{"formula": "reaction Ta(HN(CH3)2)(N(CH3)2)4(NH2)* → Ta(N(CH3)2)4(NH2)* + HN(CH3)2* on N-terminated ε-TaN(10-11)", "xc": "rev-vdW-DF2", "Ta-N distance in the transition state (breaking bond) [Å]": 3.12, "magnitude of the transition state's imaginary frequency (rigid slab) [cm-1]": 44, "net Bader charge on the adsorbate in the transition state [e]": 0.02, "zero-point correction to the forward barrier [eV]": -0.04}